ZnPtNiLa2 (space group Cm) / AM05 (remark: doubtful: it includes the strain energy of another functional's geometry) / mixing energy relative to La2Ni2Zn and La2Pt2Zn in the Immm structure -6.279 meV atom⁻¹